Relaxed structures from a DFT study of these cases:
- an O vacancy with added 2 H near the interface of monoclinic HfO2(001) on amorphous SiO2
- an O vacancy near the interface of monoclinic HfO2(001) on amorphous SiO2

They can include metastable forms and reference structures, such as a clean host or a free molecule. Learned potentials proposed many of the starting structures, and made any amorphous part.

A periodic cell (H2Hf50O177Si39, charge +1, net moment 1 μB), relaxed in HSE06:
268
Lattice="11.4649 0 0 0.1224 11.5557 0 0 0 26.6217" pbc="T T T"
O 10.502 1.845 0.114
O 0.524 4.093 0.062
O 2.894 8.654 0.106
O 7.951 8.841 0.098
O 3.459 11.34 0.095
O 1.194 6.749 0.234
O 6.177 4.159 0.309
O 2.799 2.315 0.518
O 9.642 5.326 0.515
O 0.606 9.326 0.522
O 7.472 0.275 0.622
Hf 5.708 11.418 0.65
O 5.468 7.027 0.774
Hf 3.558 6.796 0.963
Hf 10.013 9.033 0.97
Hf 0.796 2.254 1.218
Hf 7.774 4.51 1.247
Hf 9.138 0.809 1.406
Hf 4.74 3.207 1.377
Hf 0.137 5.604 1.583
Hf 2.422 10.12 1.554
Hf 6.835 8.018 1.67
O 1.209 0.336 1.785
O 8.326 2.709 1.822
O 3.633 4.915 1.771
O 5.861 9.755 1.886
O 10.645 7.376 2.014
O 5.487 1.477 2.364
O 10.144 10.716 2.411
O 0.924 3.8 2.546
O 7.76 6.194 2.465
O 3.301 8.382 2.582
O 10.839 1.772 2.741
O 8.63 8.696 2.723
O 6.321 4.05 2.826
O 1.692 6.293 2.826
O 3.865 10.987 2.795
O 3.56 2.874 3.234
O 10.334 5.139 3.229
O 8.159 0.583 3.288
O 1.261 9.761 3.277
O 5.91 7.614 3.497
Hf 0.233 0.025 3.649
Hf 7.162 2.318 3.676
Hf 2.642 4.641 3.687
Hf 9.512 6.996 3.705
Hf 4.855 9.377 3.742
Hf 3.989 1.078 4.025
Hf 10.879 3.378 4.149
Hf 1.787 7.957 4.126
Hf 8.689 10.33 4.096
Hf 6.334 5.72 4.163
O 1.954 0.818 4.418
O 8.874 3.065 4.514
O 4.338 5.43 4.479
O 6.677 10.061 4.463
O 11.244 7.583 4.579
O 5.88 1.346 5.039
O 1.322 3.667 5.103
O 8.232 5.963 5.116
O 10.567 10.581 5.059
O 3.662 8.28 5.168
O 11.169 1.497 5.335
O 6.62 3.811 5.381
O 2.085 6.111 5.415
O 8.976 8.418 5.382
O 4.399 10.748 5.354
O 3.617 2.068 5.917
O 1.387 9.004 5.924
O 8.307 11.34 5.93
O 10.518 4.431 5.951
O 5.979 6.632 6.053
Hf 1.613 1.768 6.273
Hf 8.504 4.096 6.325
Hf 10.879 8.666 6.335
Hf 6.309 11.004 6.28
Hf 3.952 6.402 6.358
Hf 9.931 0.457 6.71
Hf 5.339 2.789 6.704
Hf 3.126 9.694 6.739
Hf 0.789 5.114 6.769
Hf 7.72 7.388 6.778
O 2.148 11.47 7.046
O 9.013 2.283 7.145
O 4.373 4.564 7.122
O 6.754 9.174 7.116
O 11.351 6.914 7.26
O 6.24 1.092 7.659
O 1.667 3.408 7.707
O 10.902 10.316 7.662
O 8.595 5.706 7.761
O 4.027 7.999 7.779
O 0.131 1.329 7.936
O 4.818 10.558 7.933
O 7.049 3.672 7.971
O 2.469 5.971 8.032
O 9.376 8.232 8.062
O 8.859 0.124 8.54
O 2.029 9.334 8.523
O 4.331 2.481 8.564
O 11.172 4.775 8.614
O 6.689 7.089 8.677
Hf 7.938 1.924 8.889
Hf 3.35 4.251 8.943
Hf 5.702 8.855 8.927
Hf 1.106 11.137 8.879
Hf 10.267 6.567 9.069
Hf 4.765 0.63 9.268
Hf 0.184 2.946 9.331
Hf 7.136 5.252 9.389
Hf 2.524 7.582 9.432
Hf 9.397 9.871 9.359
O 2.748 0.309 9.623
O 5.126 4.977 9.812
O 7.415 9.579 9.768
O 9.648 2.464 9.906
O 0.555 7.169 9.977
O 11.264 10.153 10.229
O 6.655 0.876 10.251
O 2.059 3.204 10.286
O 8.99 5.423 10.363
O 4.433 7.816 10.409
O 0.427 1.146 10.488
O 7.346 3.364 10.508
O 5.148 10.259 10.527
O 2.86 5.638 10.605
O 9.741 7.97 10.812
O 4.384 1.54 11.095
O 2.141 8.899 11.126
O 11.273 3.913 11.228
O 9.023 10.949 11.189
Hf 2.356 1.234 11.407
Hf 9.227 3.731 11.549
O 6.759 6.19 11.513
Hf 4.764 5.944 11.586
Hf 7.068 10.51 11.62
Hf 10.647 0.147 11.715
Hf 0.179 8.296 11.731
Hf 6.165 2.238 11.781
Hf 3.878 9.441 11.888
Hf 1.574 4.613 11.979
H 2.954 11.105 12.235
O 5.041 3.919 12.405
Hf 8.412 7.1 12.44
O 7.511 8.836 12.455
O 1.515 6.877 12.551
O 11.392 10.115 12.74
O 2.548 2.905 12.82
O 7.221 0.691 12.884
O 9.711 1.619 12.906
O 7.708 3.087 12.999
O 9.412 5.06 13.044
O 4.04 7.692 12.975
O 5.311 10.624 13.055
O 3.332 5.346 13.216
O 0.763 0.681 13.297
O 10.545 7.194 13.26
Si 4 3.242 13.498
O 4.881 1.766 13.562
O 0.503 4.814 13.617
Si 2.768 6.831 13.573
Si 8.27 1.712 13.661
H 0.737 1.443 13.893
Si 10.645 5.655 13.942
O 1.721 9.48 14.128
Si 4.956 0.213 14.188
Si 0.612 10.757 14.234
O 8.019 6.88 14.379
O 3.657 11.495 14.842
O 10.602 10.573 14.949
O 3.885 3.577 15.031
O 2.432 7.203 15.104
O 8.109 1.683 15.271
O 6.01 0.244 15.393
O 10.484 5.408 15.533
Si 1.832 8.644 15.546
O 1.284 11.485 15.62
Si 8.147 7.385 15.893
O 9.138 8.663 15.935
O 0.341 8.585 16.13
Si 2.767 11.129 16.136
Si 6.803 1.373 16.24
Si 10.459 9.519 16.169
O 6.695 7.782 16.436
O 5.91 2.718 16.468
Si 4.528 3.584 16.504
O 2.821 9.53 16.46
O 4.701 5.144 16.848
O 8.709 6.34 17.021
Si 10.151 5.628 17.109
O 3.172 0.355 17.418
O 3.404 2.965 17.473
O 4.476 7.696 17.649
O 10.382 10.284 17.563
O 7.155 0.735 17.674
O 11.333 6.551 17.723
Si 5.988 8.286 17.782
O 6.258 9.87 17.839
Si 4.06 6.155 17.948
O 2.458 6.03 18.026
O 10.087 4.373 18.165
Si 2.957 1.675 18.324
O 1.407 1.729 18.739
Si 7.005 11.03 18.685
Si 1.067 6.334 18.788
Si 10.064 10.544 19.113
O 6.544 7.679 19.187
O 4.771 5.713 19.327
O 8.452 10.62 19.297
O 10.691 0.347 19.527
O 3.938 1.611 19.58
Si 10.693 4.269 19.701
O 0.627 5.091 19.72
O 1.254 7.662 19.661
Si 0.349 1.423 19.933
O 5.963 11.344 19.871
O 10.706 9.354 20.004
Si 6.018 6.43 20.063
O 10.991 2.773 20.185
O 7.247 5.421 20.279
Si 0.692 8.87 20.543
O 1.801 10.061 20.472
Si 4.796 0.748 20.633
O 9.697 4.877 20.817
O 1.197 0.935 21.237
O 5.759 1.749 21.435
Si 8.245 5.006 21.48
O 5.425 6.847 21.517
O 3.808 11.499 21.526
Si 2.212 11.172 21.593
O 5.182 4.215 22.007
O 7.702 3.581 22.088
O 0.544 8.432 22.094
Si 6.201 2.999 22.33
Si 5.011 5.716 22.596
O 8.245 6.182 22.619
O 1.757 10.551 23.038
O 3.525 5.846 23.146
Si 0.766 9.301 23.434
O 6.04 2.439 23.852
O 5.996 5.849 23.87
Si 7.398 6.611 23.949
O 10.809 9.812 23.981
O 7.136 8.175 24.228
O 10.149 0.7 24.336
O 11.211 2.998 24.428
O 1.73 4.624 24.386
O 8.305 10.411 24.492
O 3.527 1.437 24.587
Si 3.224 5.16 24.585
O 1.353 8.379 24.618
O 10.753 5.53 24.76
Si 9.828 10.767 24.807
Si 4.815 2.423 24.881
O 4.173 3.89 24.942
Si 0.336 4.359 25.071
Si 11.095 1.623 25.213
O 8.183 6.04 25.25
Si 7.294 9.41 25.275
O 1.136 1.106 25.691
O 3.445 6.196 25.745
O 5.968 10.201 25.705
Si 9.704 6.233 25.76
Si 2.773 1.111 25.984
O 10.162 7.735 26.018
Si 1.396 8.223 26.212
O 5.227 1.83 26.355
O 9.982 10.775 26.428

A periodic cell (H2Hf50O177Si39), relaxed in HSE06:
268
Lattice="11.4649 0 0 0.1224 11.5557 0 0 0 26.6217" pbc="T T T"
O 10.493 1.868 0.11
O 0.541 4.109 0.051
O 2.876 8.665 0.101
O 7.941 8.859 0.102
O 3.448 11.345 0.092
O 1.165 6.769 0.203
O 6.153 4.165 0.299
O 2.78 2.318 0.517
O 9.654 5.322 0.532
O 0.589 9.344 0.512
O 7.454 0.289 0.614
Hf 5.69 11.427 0.657
O 5.438 7.032 0.791
Hf 3.525 6.804 0.973
Hf 9.999 9.047 0.971
Hf 0.782 2.261 1.223
Hf 7.753 4.519 1.233
Hf 9.121 0.821 1.404
Hf 4.724 3.214 1.382
Hf 0.131 5.616 1.581
Hf 2.406 10.128 1.555
Hf 6.817 8.023 1.67
O 1.196 0.347 1.786
O 8.311 2.721 1.808
O 3.609 4.913 1.759
O 5.844 9.761 1.877
O 10.632 7.385 2.003
O 5.471 1.479 2.358
O 10.127 10.725 2.401
O 0.91 3.807 2.544
O 7.747 6.198 2.451
O 3.286 8.394 2.574
O 10.823 1.776 2.743
O 8.616 8.703 2.712
O 6.305 4.054 2.813
O 1.696 6.309 2.799
O 3.851 10.995 2.789
O 3.547 2.88 3.239
O 10.337 5.151 3.234
O 8.144 0.594 3.278
O 1.244 9.768 3.27
O 5.908 7.625 3.501
Hf 0.213 0.03 3.657
Hf 7.14 2.324 3.676
Hf 2.622 4.646 3.689
Hf 9.496 7.003 3.701
Hf 4.84 9.383 3.743
Hf 3.968 1.08 4.034
Hf 1.77 7.964 4.127
Hf 8.668 10.335 4.093
Hf 10.86 3.382 4.156
Hf 6.319 5.721 4.162
O 1.935 0.812 4.423
O 6.655 10.084 4.444
O 8.854 3.067 4.503
O 4.322 5.44 4.455
O 11.228 7.597 4.56
O 5.861 1.349 5.034
O 1.309 3.663 5.104
O 8.218 5.965 5.106
O 10.545 10.585 5.05
O 3.644 8.282 5.154
O 11.154 1.499 5.348
O 4.379 10.75 5.349
O 6.598 3.805 5.37
O 2.062 6.104 5.392
O 8.955 8.423 5.357
O 3.599 2.05 5.922
O 1.367 9.008 5.918
O 8.283 11.339 5.92
O 10.496 4.412 5.953
O 5.958 6.607 6.048
Hf 1.596 1.762 6.29
Hf 8.479 4.08 6.332
Hf 10.852 8.663 6.332
Hf 6.284 11.012 6.283
Hf 3.929 6.39 6.353
Hf 9.897 0.457 6.725
Hf 5.322 2.782 6.717
Hf 3.11 9.69 6.74
Hf 0.772 5.09 6.775
Hf 7.702 7.386 6.77
O 8.975 2.276 7.145
O 4.318 4.536 7.092
O 6.712 9.166 7.069
O 2.149 11.481 7.07
O 11.316 6.884 7.216
O 6.21 1.082 7.661
O 1.652 3.382 7.717
O 4.001 7.99 7.748
O 10.881 10.314 7.651
O 8.573 5.686 7.752
O 4.788 10.559 7.934
O 0.108 1.31 7.971
O 7.011 3.658 7.959
O 2.441 5.959 8.004
O 9.36 8.229 8.012
O 8.826 0.123 8.526
O 2.01 9.332 8.507
O 4.31 2.472 8.589
O 11.162 4.73 8.614
O 6.692 7.105 8.648
Hf 7.885 1.912 8.917
Hf 3.315 4.238 8.942
Hf 5.693 8.862 8.905
Hf 1.093 11.14 8.898
Hf 10.237 6.547 9.037
Hf 4.714 0.618 9.312
Hf 0.149 2.906 9.38
Hf 7.106 5.248 9.389
Hf 2.475 7.575 9.406
Hf 9.389 9.869 9.356
O 2.708 0.255 9.73
O 5.085 5.049 9.706
O 7.397 9.594 9.709
O 9.627 2.446 9.886
O 0.531 7.138 9.892
O 11.277 10.137 10.207
O 6.587 0.891 10.266
O 2.035 3.146 10.312
O 8.98 5.422 10.37
O 4.399 7.841 10.354
O 7.315 3.384 10.499
O 5.154 10.264 10.523
O 0.477 1.02 10.599
O 2.818 5.619 10.576
O 9.7 7.945 10.708
O 2.1 8.876 11.124
O 9.005 10.939 11.145
O 4.313 1.51 11.15
O 11.247 3.877 11.235
O 6.734 6.213 11.425
Hf 9.189 3.704 11.525
Hf 4.734 5.976 11.525
Hf 2.347 1.26 11.563
Hf 7.059 10.498 11.606
Hf 0.119 8.243 11.7
Hf 3.884 9.374 11.836
Hf 6.099 2.249 11.885
Hf 10.789 11.499 11.876
Hf 1.55 4.588 11.997
O 5.044 4.08 12.245
H 3.049 11.065 12.152
Hf 8.418 7.074 12.352
O 7.539 8.805 12.366
O 1.483 6.84 12.525
O 2.623 2.964 12.815
O 11.068 9.808 12.751
O 7.19 0.601 12.863
O 4.009 7.639 12.944
O 9.736 1.409 12.976
O 7.789 2.97 12.956
O 0.984 0.476 13.122
O 9.322 4.985 13.059
O 10.498 7.072 13.131
O 5.281 10.297 13.136
O 3.295 5.333 13.193
Si 4.086 3.441 13.489
Si 8.275 1.57 13.637
O 5.061 2.143 13.587
O 0.454 4.774 13.616
Si 2.725 6.813 13.551
Si 10.575 5.589 13.909
H 3.682 0.471 14.133
O 1.755 9.619 14.239
O 8.073 6.98 14.327
Si 1.049 11.119 14.463
Si 4.879 11.112 14.494
O 3.954 3.875 15.023
O 2.305 7.217 15.053
O 11.014 10.959 15.098
O 8.114 1.549 15.245
O 5.973 0.173 15.331
O 10.399 5.401 15.508
Si 1.538 8.572 15.504
O 8.928 9.191 15.497
O 4.173 10.136 15.599
O 1.849 0.136 15.679
Si 8.213 7.725 15.73
O 11.412 8.444 15.686
Si 10.391 9.699 15.932
Si 6.773 1.285 16.156
O 5.952 2.659 16.387
O 6.757 7.886 16.387
Si 4.556 3.476 16.451
Si 2.949 10.672 16.511
O 2.122 9.3 16.832
O 9.036 6.96 16.927
Si 10.23 5.883 17.039
O 4.787 4.915 17.127
O 3.422 2.588 17.182
O 10.347 10.132 17.472
O 7.12 0.683 17.618
O 0.126 6.584 17.569
O 4.556 7.573 17.616
Si 6.028 8.258 17.761
O 3.438 11.519 17.781
O 6.176 9.847 17.912
O 2.56 5.928 18.14
Si 4.149 6.059 18.057
O 9.957 4.711 18.167
Si 3.01 1.489 18.272
O 1.442 1.606 18.61
Si 6.974 11.027 18.671
Si 1.152 6.338 18.786
Si 10.044 10.489 19.006
O 6.624 7.652 19.158
O 8.438 10.586 19.236
O 10.668 0.314 19.362
O 4.808 5.772 19.496
O 3.955 1.731 19.551
Si 10.642 4.345 19.623
O 0.583 5.139 19.701
O 1.298 7.663 19.675
Si 0.311 1.413 19.754
O 10.947 2.786 19.856
O 10.705 9.337 19.939
O 5.972 11.419 19.876
Si 6.105 6.477 20.129
O 7.323 5.454 20.335
O 1.775 10.096 20.429
Si 0.691 8.885 20.506
Si 4.774 0.82 20.602
O 9.736 4.801 20.886
O 1.099 0.978 21.125
O 3.618 0.03 21.459
O 5.719 1.792 21.46
Si 8.287 4.985 21.541
Si 2.146 11.243 21.524
O 5.557 6.919 21.6
O 5.214 4.272 22.024
O 7.71 3.566 22.126
O 0.529 8.479 22.069
Si 6.193 3.026 22.353
Si 5.051 5.769 22.625
O 8.287 6.145 22.7
O 1.697 10.633 22.981
O 3.552 5.904 23.142
Si 0.743 9.36 23.403
O 6.022 2.465 23.872
O 6.003 5.853 23.929
Si 7.409 6.607 23.999
O 10.78 9.843 23.959
O 7.156 8.179 24.241
O 10.127 0.729 24.338
O 1.708 4.702 24.349
O 11.242 3.006 24.42
O 8.283 10.437 24.492
O 3.505 1.449 24.586
Si 3.214 5.201 24.569
O 1.347 8.454 24.598
O 10.718 5.523 24.762
Si 9.807 10.793 24.802
Si 4.786 2.443 24.885
O 4.13 3.905 24.92
Si 0.339 4.38 25.063
Si 11.09 1.638 25.213
O 8.16 6.043 25.324
Si 7.285 9.426 25.282
O 1.121 1.097 25.69
O 3.435 6.218 25.744
O 5.952 10.206 25.704
Si 9.7 6.236 25.784
Si 2.758 1.115 25.985
O 10.148 7.745 26.011
Si 1.379 8.25 26.193
O 5.198 1.844 26.356
O 9.968 10.792 26.421

A periodic cell (H2Hf50O177Si39), relaxed in HSE06:
268
Lattice="11.4649 0 0 0.1224 11.5557 0 0 0 26.6217" pbc="T T T"
O 10.499 1.827 0.11
O 0.53 4.078 0.054
O 2.873 8.641 0.09
O 7.937 8.837 0.111
O 3.454 11.322 0.1
O 1.17 6.735 0.205
O 6.151 4.152 0.315
O 2.781 2.295 0.519
O 9.634 5.291 0.526
O 0.586 9.305 0.512
O 7.455 0.254 0.625
Hf 5.687 11.404 0.687
O 5.442 7.018 0.762
Hf 3.534 6.779 0.954
Hf 9.995 9.012 0.976
Hf 0.783 2.226 1.226
Hf 7.754 4.481 1.253
Hf 9.121 0.786 1.412
Hf 4.723 3.191 1.401
Hf 0.123 5.583 1.585
Hf 2.402 10.094 1.555
Hf 6.813 7.989 1.678
O 1.192 0.31 1.784
O 8.305 2.678 1.818
O 3.609 4.896 1.763
O 5.847 9.729 1.893
O 10.62 7.346 2.005
O 5.465 1.442 2.369
O 10.122 10.685 2.401
O 0.902 3.77 2.546
O 7.736 6.161 2.462
O 3.276 8.352 2.564
O 10.817 1.738 2.739
O 8.609 8.661 2.723
O 6.298 4.01 2.829
O 1.672 6.266 2.815
O 3.847 10.954 2.797
O 3.54 2.845 3.24
O 10.322 5.108 3.23
O 8.138 0.548 3.29
O 1.241 9.731 3.273
O 5.881 7.573 3.492
Hf 7.133 2.278 3.692
Hf 2.61 4.61 3.697
Hf 9.483 6.96 3.712
Hf 0.327 11.547 3.656
Hf 4.826 9.339 3.753
Hf 3.962 1.043 4.044
Hf 1.756 7.923 4.129
Hf 8.654 10.289 4.105
Hf 10.85 3.342 4.158
Hf 6.307 5.68 4.177
O 1.928 0.779 4.417
O 8.847 3.028 4.506
O 4.312 5.38 4.478
O 6.644 10.016 4.469
O 11.213 7.556 4.563
O 5.854 1.305 5.042
O 10.534 10.541 5.048
O 1.298 3.622 5.109
O 8.206 5.918 5.115
O 3.627 8.24 5.15
O 11.14 1.451 5.335
O 6.595 3.763 5.386
O 2.053 6.061 5.403
O 8.941 8.373 5.377
O 4.373 10.707 5.365
O 3.587 2.018 5.925
O 1.351 8.949 5.927
O 8.271 11.273 5.937
O 10.488 4.363 5.957
O 5.943 6.576 6.051
Hf 1.58 1.718 6.289
Hf 8.473 4.035 6.342
Hf 10.838 8.611 6.345
Hf 6.275 10.934 6.313
Hf 3.913 6.339 6.369
Hf 9.897 0.4 6.717
Hf 5.315 2.734 6.725
Hf 3.089 9.644 6.745
Hf 0.765 5.049 6.789
Hf 7.682 7.338 6.796
O 2.107 11.424 7.04
O 8.95 2.209 7.13
O 4.349 4.508 7.137
O 6.694 9.103 7.123
O 11.29 6.836 7.223
O 10.867 10.263 7.647
O 6.199 1.025 7.666
O 1.647 3.331 7.727
O 3.976 7.949 7.739
O 8.559 5.635 7.762
O 0.088 1.275 7.941
O 7.015 3.602 7.985
O 2.437 5.892 8.018
O 9.332 8.179 8.044
O 4.772 10.495 7.963
O 8.812 0.056 8.538
O 2.01 9.302 8.522
O 4.307 2.421 8.574
O 11.149 4.687 8.608
O 6.666 7.017 8.679
Hf 7.895 1.848 8.903
Hf 1.068 11.094 8.884
Hf 3.305 4.176 8.967
Hf 5.614 8.76 8.97
Hf 10.215 6.484 9.055
Hf 4.691 0.573 9.293
Hf 0.152 2.87 9.374
Hf 7.104 5.178 9.421
Hf 2.485 7.526 9.442
Hf 9.326 9.807 9.382
O 2.691 0.325 9.619
O 5.098 4.847 9.838
O 7.312 9.538 9.77
O 9.626 2.441 9.851
O 0.502 7.072 9.9
O 11.218 10.097 10.192
O 6.575 0.802 10.268
O 2.026 3.104 10.334
O 4.427 7.585 10.283
O 8.965 5.334 10.377
O 0.4 0.996 10.526
O 7.327 3.262 10.522
O 2.798 5.542 10.601
O 4.979 10.173 10.601
O 9.657 7.881 10.738
O 4.309 1.495 11.138
O 2.101 8.74 11.089
O 8.956 10.881 11.189
O 11.266 3.863 11.253
Hf 2.274 1.197 11.512
Hf 4.719 5.939 11.53
O 6.73 6.106 11.496
H 2.013 10.865 11.549
Hf 9.221 3.61 11.571
Hf 7.006 10.419 11.647
Hf 0.096 8.188 11.684
Hf 6.131 2.173 11.8
Hf 10.772 11.466 11.829
Hf 1.561 4.576 12.048
Hf 3.577 9.79 12.021
O 5.015 3.837 12.435
Hf 8.398 7.014 12.404
O 7.51 8.745 12.429
O 1.44 6.826 12.56
O 11.106 9.789 12.718
H 3.201 0.031 12.774
O 9.665 1.591 12.792
O 7.21 0.636 12.897
O 2.57 2.904 12.872
O 7.647 3.03 13.015
O 3.887 7.983 12.96
O 0.773 0.673 13.134
O 9.348 4.92 13.084
O 5.387 10.567 13.112
O 3.397 5.524 13.205
O 10.475 7.044 13.175
Si 4.037 3.127 13.535
Si 2.739 6.977 13.514
Si 8.277 1.667 13.633
O 4.872 1.666 13.665
O 0.473 4.75 13.665
Si 10.584 5.556 13.937
O 1.745 9.9 14.208
Si 5.071 0.113 14.279
O 8.079 6.914 14.387
Si 0.877 11.326 14.461
O 3.945 3.626 15.025
O 2.322 7.43 15.02
O 10.825 11.04 15.001
O 3.949 11.184 15.143
O 8.239 1.683 15.258
O 6.2 0.236 15.409
O 10.401 5.366 15.539
Si 1.688 8.838 15.481
O 9.014 9.109 15.523
O 1.505 0.42 15.757
Si 8.257 7.675 15.776
O 0.138 8.705 15.876
Si 10.394 9.793 15.964
Si 6.935 1.407 16.231
O 6.031 2.754 16.401
O 6.812 7.902 16.437
Si 2.909 11.166 16.352
Si 4.648 3.614 16.466
O 2.504 9.615 16.652
O 4.83 5.173 16.817
O 9.065 6.915 16.985
Si 10.273 5.852 17.07
O 3.568 2.958 17.461
O 0.178 6.571 17.545
O 10.276 10.338 17.464
O 3.374 0.323 17.655
O 7.24 0.819 17.703
O 4.605 7.731 17.656
Si 6.11 8.347 17.801
Si 4.226 6.175 17.94
O 6.338 9.935 17.89
O 2.645 6.012 18.11
O 10.03 4.697 18.223
Si 3.099 1.743 18.394
O 1.53 1.819 18.725
Si 7.065 11.121 18.715
Si 1.221 6.381 18.756
Si 10.105 10.616 19.033
O 6.666 7.725 19.205
O 4.972 5.706 19.29
O 8.511 10.723 19.345
O 10.788 0.408 19.388
O 1.346 7.732 19.613
O 4.019 1.797 19.702
Si 10.721 4.404 19.692
O 0.669 5.198 19.709
Si 0.403 1.509 19.849
O 10.784 9.42 19.891
O 5.986 11.439 19.87
O 11.013 2.857 20.017
Si 6.15 6.467 20.077
O 7.385 5.478 20.332
O 1.851 10.136 20.445
Si 0.752 8.936 20.481
Si 4.846 0.826 20.687
O 9.803 4.9 20.93
O 1.192 1.008 21.193
O 3.694 0.021 21.533
O 5.857 1.736 21.539
O 5.479 6.852 21.51
Si 8.336 5.038 21.56
Si 2.216 11.251 21.575
O 5.24 4.216 21.993
O 0.563 8.497 22.033
O 7.764 3.618 22.158
Si 6.264 3.026 22.392
Si 5.039 5.717 22.577
O 8.297 6.211 22.698
O 1.733 10.615 23.009
O 3.544 5.832 23.109
Si 0.759 9.342 23.398
O 6.069 2.5 23.92
O 6.002 5.842 23.868
O 10.787 9.819 23.938
Si 7.393 6.616 23.997
O 10.136 0.696 24.337
O 7.112 8.175 24.259
O 11.242 2.975 24.421
O 1.702 4.678 24.357
O 8.288 10.405 24.495
O 3.539 1.429 24.595
Si 3.211 5.174 24.56
O 1.338 8.416 24.59
O 10.704 5.487 24.761
Si 9.814 10.759 24.8
Si 4.81 2.436 24.909
O 4.13 3.888 24.931
Si 0.331 4.351 25.068
Si 11.098 1.604 25.213
O 8.144 6.03 25.311
Si 7.277 9.418 25.299
O 1.135 1.071 25.679
O 3.438 6.214 25.714
O 5.949 10.204 25.717
Si 9.684 6.206 25.78
Si 2.772 1.093 25.986
O 10.141 7.712 26.01
Si 1.376 8.215 26.188
O 5.209 1.83 26.378
O 9.976 10.753 26.417
